With BEEF-vdW, we obtain for Ti3Sn [Pmmn] a D(E) averaged from about 0.4 eV below to about 0.4 eV above EF of 1.185 states/eV per atom.
Calculations on B4Te3SeS4 [P1] with HSE06+D3 yield a mass density of 3.224 g/cc, a mean NN distance of 1.903 angstrom, an a-axis lattice constant of 6.234 angstrom, a b-axis lattice constant of 7.146 angstrom, a c lattice constant of 8.719 angstrom and a mean nearest-neighbor distance dNN(Se) of 1.922 angstrom.
Calculations on a neutral V vacancy (site 1 of 2) in VHfTaC3 [P3m1] (48-atom cell) with r²SCAN yield a D(E) averaged from about 0.4 eV below to about 0.4 eV above EF of 0.307 states/eV per atom.
With SevenNet-l3i5 (machine-learned potential), we obtain for K at the Rb position in vacancy-ordered double perovskite Rb2PtCl6 (sublattice concentration 1/8) a substitution energy of 0.1 eV.
With r2SCAN+SOC, we obtain for a neutral Ru-on-Ir antisite in WMoRu4Ir2 [Amm2] (32-atom cell) a D(E) averaged from about 0.4 eV below to about 0.4 eV above EF of 0.711 states/eV per atom.
With rMS-RPBEl, we obtain for Sc₄BiTe₂Se [No. 10] a D(E) averaged from about 0.4 eV below to about 0.4 eV above EF of 0.519 states/eV per atom.
Calculations on the (11-20) surface of BaCu₂Si [No. 194] (t_film = 10.3 Å) with LDA yield a WF of 2.4 eV.
Calculations on Al incorporated on the Ga sublattice (AlGa) (site 1 of 3) in La₂Au₃ZnGa₄ [No. 115] (sublattice concentration 1/16) with SOGGA yield a D(E) averaged from about 0.4 eV below to about 0.4 eV above EF of 0.467 states/eV per atom.